Simulation summary

- rocksalt SnAs (Fm-3m), pressure: 1.5 GPa: PBEsol phonon-limited resistivity at 300 K 6.7 μΩ cm; vs expt.: SnAs (Fm-3m) at ambient pressure: resistivity 50 μΩ cm (298 K)
- GaAs, ε_[110] = -1%, uniaxial: PBE0@PBE theoretical smallest direct gap 1.907 eV; vs expt.: unstrained GaAs (sphalerite, F-43m): band gap 1.42 eV (298 K)